Calculated properties

When AgBrFr2I5Lu in No. 107 is calculated with B3PW91 (remark: doubtful: it includes the strain energy of another functional's geometry), the energy of mixing from Fr2LuAgBr6 and Fr2LuAgI6 in the Fm-3m structure is 2.900 meV/atom. We ran r2SCAN+SOC on AgBr4Fr2I2Lu in No. 139 (remark: doubtful: the cell and its end members may not have kept one structure) and found that its energy of mixing from Fr2LuAgBr6 and Fr2LuAgI6 in the Fm-3m structure is 6.563 meV/atom.